| Formula | Symmetry | experimental value | Functional | Phonon-limited resistivity at 300 K [μΩ cm] |
|---|---|---|---|---|
| Zr5Ni4Al | P4/m | - | DFT (r2SCAN) | 77 |
| tetragonal GeRh2V | I4/mmm | - | DFT (PBEsol) | 47 |
| orthorhombic C3OZr4 | Cmmm | - | DFT (r2SCAN) | 17 |
| rhombohedral CsGa7 | R-3m | - | DFT (r2SCAN) | 100 |
| rock-salt erbium phosphide | - | ErP (Fm-3m): resistivity 150 μΩ cm (298 K, epitaxial film) | DFT (r2SCAN) | 29 |
| tetragonal Hf5Te4 | I4/m | - | DFT (PBEsol) | 63 |
| WGe2 | I4/mmm | - | DFT (r2SCAN) | 27 |
| hexagonal InNiTh | P-62m | - | DFT (r2SCAN) | 55 |
| tetragonal MnPd4 | I4/m | - | DFT (PBEsol) | 26 |
| NbNiAs | Pnma | - | DFT (r2SCAN) | 32 |
| Zr5Sn3B | P63/mcm | - | DFT (r2SCAN) | 58 |
| tetragonal Co8Mn | I4/mmm | - | DFT (PBEsol) | 8 |
| hexagonal NTi2Zn | P6_3/mmc | - | DFT (r2SCAN) | 34 |
| ε-titanium monoxide | - | TiO (B1, Fm-3m): resistivity 285 μΩ cm (298 K) | DFT (r2SCAN) | 25 |
| orthorhombic Ag4Ge4Y3 | Immm | - | DFT (r2SCAN) | 33 |
| Fe7Co | R-3m | - | DFT (PBEsol) | 10 |